{"formula": "GaGe11", "sg": "No. 8", "xc": "PET-MAD-S 1.6 (machine-learned potential)", "remark": "doubtful: it relaxed to a cell whose proportions differ from the given one's by over 8%", "formation energy [eV per atom]": 0.34}
{"formula": "HfSi5C6", "sg": "No. 156", "xc": "SCAN", "remark": "doubtful: it includes the strain energy of another functional's geometry", "formation energy [eV per atom]": -0.24}
{"formula": "TiHfS2Se2", "case": "2D slab", "xc": "MACE-MPA-0 (machine-learned potential)", "formation energy [eV per atom]": -1.33}
{"formula": "In2ZnAgPt4", "sg": "No. 123", "xc": "revTPSS", "remark": "doubtful: it includes the strain energy of another functional's geometry", "formation energy [eV per atom]": -0.42}
{"formula": "Bi2Ca", "sg": "No. 63", "xc": "PBEsol", "formation energy [eV per atom]": -0.59}
{"formula": "C14 Zn2Ti", "xc": "LDA", "remark": "doubtful: it includes the strain energy of another functional's geometry", "formation energy [eV per atom]": -0.21}
{"formula": "manganese sulfate (MnSO4)", "sg": "No. 63", "case": "FM spin arrangement", "xc": "r2SCAN", "formation energy [eV per atom]": -1.78, "expt.": "MnSO4 (orthorhombic, Cmcm): formation enthalpy -1066 kJ/mol (298 K)"}
{"formula": "Ge2Si9C", "sg": "P3m1", "xc": "PET-MAD-S 1.6 (machine-learned potential)", "formation energy [eV per atom]": 0.18}
{"formula": "PbTh", "sg": "No. 141", "xc": "PET-MAD-S 1.6 (machine-learned potential)", "formation energy [eV per atom]": -0.46}
{"formula": "GaIn2NAs2", "sg": "No. 44", "xc": "LDA", "formation energy [eV per atom]": -0.16}
{"formula": "Co3Zr3GeSi2", "sg": "No. 174", "xc": "PBE", "remark": "doubtful: it includes the strain energy of another functional's geometry", "formation energy [eV per atom]": -0.70}
{"formula": "GeSiO4", "sg": "No. 5", "case": "ordered, space group C2, 12% unlike pairs", "xc": "vdW-DF-C09", "remark": "doubtful: it includes the strain energy of another functional's geometry", "formation energy [eV per atom]": -2.11}
{"formula": "VTa2C3", "sg": "No. 12", "case": "C2/m site ordering", "xc": "PBEsol", "formation energy [eV per atom]": -0.59}
{"formula": "Co2Y3Si2", "sg": "No. 57", "xc": "PBE", "formation energy [eV per atom]": -0.65}
{"formula": "TiNbO4", "sg": "No. 119", "xc": "PBEsol", "formation energy [eV per atom]": -2.88}
{"formula": "Zn4S3Se", "sg": "No. 44", "xc": "PET-MAD-S 1.6 (machine-learned potential)", "remark": "doubtful: it includes the strain energy of another functional's geometry", "formation energy [eV per atom]": -0.60}